Within rMS-RPBEl, WC-type zirconium monotelluride is found to have a density of electronic states g(E) within roughly 0.4 eV on either side of the Fermi level of 0.244 states/eV per atom.